compound; space group; theory; surface energy [J/m²]
(210) Ag2Ga2Te3S surface; C2, #5; r²SCAN+rVV10; 0.5